According to optPBE-vdW, the (110) facet of YPdGe2 (#11) (film thickness 8.6 Å) has a work function of 4.2 eV.
At the DFT-LDA level, the (010) facet of Y8Zn2In (#12) (film thickness 7.7 Å) shows a work function of 2.6 eV.
At the r²SCAN level, the (11-20) facet of BaPd2Ge (#194) (film thickness 8.8 Å) shows a work function of 3.2 eV.
At the TM level, a (100) film of LaPdAuGe2 (thickness ≈ 9 Å, indices referred to the ordered cell) shows a work function of 4.1 eV.
At the GGA-PBEsol level, the (110) facet of Sc3Se2S2 (#12) (film thickness 3.5 Å) shows a work function of 4.2 eV.
According to HSE, the (10-11) facet of CoNi (#164) (film thickness 6.2 Å) (remark: doubtful: the cells may be in different spin or electronic states, so their differences needn't come from the stated change) has a work function of 4.1 eV.
At the optB88-vdW level, the (100) facet of Ta8Pt (#139) (film thickness 4.8 Å) shows a work function of 4.0 eV.
At the DFT-LDA level, the (100) facet of YTiNbIr2 (#119) (film thickness 4.3 Å) shows a work function of 4.2 eV.
At the r2SCAN+SOC level, the (110) facet of La5Ga2 (#72) (film thickness 14.0 Å) shows a work function of 2.9 eV.
According to GGA-PBEsol, the (11-20) facet of Mg4IrPdIn2 (#187) (film thickness 4.6 Å) has a work function of 3.8 eV.
According to vdW-DF3-opt2, a sheet of WReS4 (#59) (layer count 2) has a work function of 4.6 eV.
According to DFT-LDA, the (110) facet of CoNiCuAl3 (#99) (film thickness 6.1 Å) has a work function of 4.9 eV.
At the r²SCAN level, the (100) facet of MoIrAl (#74) (film thickness 13.7 Å) shows a work function of 5.0 eV.
At the r2SCAN+SOC level, the (001) facet of PdAu2Cu2Zn2 (#12) (film thickness 6.3 Å) shows a work function of 4.7 eV.
According to HSE, the (110) facet of RhCo (#141) (film thickness 6.4 Å) has a work function of 4.4 eV.
According to r²SCAN, the (110) facet of TaPtZn2 (#99) (film thickness 6.0 Å) has a work function of 4.6 eV.
According to GGA-PBEsol, the (010) facet of IrNiGe2 (#26) (film thickness 11.9 Å) has a work function of 4.9 eV.
According to HSE, the (100) facet of ZrPd6Au2 (#12) (film thickness 12.6 Å) has a work function of 4.8 eV.
According to r²SCAN, the (110) facet of TiNiAl2 (#123) (film thickness 4.0 Å) has a work function of 4.3 eV.
At the HSE level, the (11-20) facet of Zr2Ni3CuGa2 (#156) (film thickness 10.2 Å) shows a work function of 4.3 eV.
At the GGA-PBEsol level, the (001) surface of Ba3Sr (Cmcm) (13.7 Å film) shows a work function of 2.5 eV.
At the GGA-PBEsol level, the (10-10) facet of ScNi3Ga2 (#194) (film thickness 7.0 Å) shows a work function of 4.6 eV.
According to r2SCAN+SOC, the (010) facet of TaSiC2 (#8) (film thickness 8.1 Å) has a work function of 4.0 eV.
According to r²SCAN, the (11-20) facet of IrB (#187) (film thickness 10.6 Å) has a work function of 5.4 eV.